Q: What does r2SCAN ΔSCF on r2SCAN+rVV10 geometries give for a surface Ru atom (bonded to 9 Ru, and to Al and C of the adsorbate; 0.1 Å above the adsorbate-free surface's top heavy atom; one of 2 alike) beside intact adsorbed AlMe2(OiPr) on clean Ru(0001) surface (coverage 0.99 × 10¹⁴ cm⁻²) (remark: its lab check passed, but had no case like this; at best metastable, as a reacted form is lower)?
A: The Ru 3d5/2 core-level binding energy (CLBE, Fermi-level reference, aligned to one measured peak) is 279.69 eV, the binding energy offset of the ruthenium 3d5/2 photoemission peak from the substrate's own peak is -0.30 eV, the initial-state term of ΔE<sub>B</sub>(Ru 3d5/2) relative to the substrate line is -0.28 eV and the screening component of the substrate-referenced ruthenium 3d5/2 binding-energy shift is -0.02 eV.